RhIr (Pmmm), -1.5% uniaxial strain along [001] by r²SCAN => lattice constant a 2.711 Å, lattice constant b 3.852 Å, lattice constant c 7.994 Å, density 17.61 g/cm³, mean distance to the nearest neighbour 2.656 Å, shortest distance from Rh to its first shell of neighbours 2.652 Å
Pt4AlTlP3I3 (P3m1), -1.5% uniaxial strain along [0001] by GGA-PBEsol => lattice constant a 7.369 Å, lattice constant c 5.429 Å, density 9.659 g/cm³, mean distance to the nearest neighbour 2.513 Å, shortest distance from Tl to its first shell of neighbours 2.887 Å, longest distance from Tl to its first shell of neighbours 2.972 Å
Mo₂S₃Se (P3m1), +3.6% uniaxial strain along [1-100] by PBE+D3(BJ) => lattice constant a 3.260 Å, lattice constant c 12.17 Å, density 5.565 g/cm³, mean distance to the nearest neighbour 2.422 Å, shortest distance from S to its first shell of neighbours 2.397 Å, longest distance from S to its first shell of neighbours 2.438 Å
NbTiSr₂O₆ (P4/mmm), +0.8% uniaxial strain along [110] by r²SCAN => lattice constant a 3.992 Å, lattice constant c 7.944 Å, density 5.405 g/cm³, mean distance to the nearest neighbour 2.137 Å, shortest distance from Sr to its first shell of neighbours 2.734 Å, longest distance from Sr to its first shell of neighbours 2.900 Å